Simulation summary

| compound | symmetry | case | functional | remark | result | expt. |
|---|---|---|---|---|---|---|
| HfZr2TiO8 | C222 | +3.6% biaxial strain in the (001) plane | DFT (PBEsol) | - | energy relative to the unstrained cell 18.86 meV/atom; mean in-plane stress, positive in tension 6.428 GPa | - |
| Li3In | Fm-3m | - | MACE-MPA-0 (machine-learned potential) | - | longitudinal speed of sound in a polycrystal 3.847 km/s; transverse speed of sound in a polycrystal 2.294 km/s; elastic Debye temperature 284.4 K | - |
| face-centered cubic potassium | - | - | r²SCAN+D4 | - | density of states within about 0.2 eV of the Fermi level 0.726 states/eV per atom; mean Fermi velocity 8.654 10⁵ m/s; shear modulus (Hill average) 1.22 GPa; Young's modulus (Hill average) 3.30 GPa; energy relative to the bcc structure 2.75 meV/atom; Poisson's ratio (Hill average) 0.351 | K (Im-3m): Young's modulus 3.52 GPa; K (bcc, Im-3m): shear modulus 1.3 GPa, Poisson's ratio 0.35 (298 K, annealed) |
| L12-ordered Cu3Ag | - | -1% biaxial strain in the (001) plane | r2SCAN meta-GGA | doubtful | mean Fermi velocity 8.997 10⁵ m/s | - |
| ordered Ge0.1Si0.9 | Cm | +2% uniaxial strain along [010], other dimensions held | GFN1-xTB (tight binding) | - | hole mass (harmonic mean over directions) 0.311 m_e; energy relative to the unstrained cell 3.995 meV/atom; uniaxial stress, positive in tension 2.806 GPa | - |
| LaScTa2O8 | Cm | -2% uniaxial strain along [100] | MACE-MPA-0 (machine-learned potential) | - | energy relative to the unstrained cell 1.859 meV/atom; uniaxial stress, positive in tension -2.161 GPa | - |
| AsNbO4 | P-1 | - | DFT (PBEsol) | - | static dielectric constant 22.3 | - |
| Th (thorium) | Fm-3m | started as I4/mmm | r2SCAN meta-GGA | - | elastic constant C44 61.68 GPa; Poisson's ratio (Hill average) 0.193; longitudinal speed of sound in a polycrystal 3.018 km/s; transverse speed of sound in a polycrystal 1.862 km/s; elastic Debye temperature 192.6 K | C44 47.8 GPa (cubic, single crystal, 300 K), Poisson's ratio 0.27 (fcc (α-Th), 298 K, annealed), longitudinal speed of sound 2.95 km/s, transverse speed of sound 1630 m/s (fcc), Debye temperature 170 K (0 K, calorimetric) |
| NaCsClI | P4/mmm | - | HSE06 hybrid DFT | - | calculated smallest direct gap 4.468 eV | - |
| RuPtGeSi | P21 | - | PET-OMat-S (machine-learned potential) | - | lowest optical phonon at the zone centre (negative if imaginary) 54.64 cm⁻¹ | - |
| K2CuFeH6 | P4/mmm | - | AM05 | - | net magnetic moment 0.20 μB per atom | - |
| Al3PAs2 | P3m1 | on the lattice of Ga3PAs2 | DFT (PBEsol) | - | elastic constant C33 154.1 GPa; elastic constant C44 36.39 GPa; Poisson's ratio (Hill average) 0.282; longitudinal speed of sound in a polycrystal 6.408 km/s; transverse speed of sound in a polycrystal 3.531 km/s; elastic Debye temperature 419.5 K | - |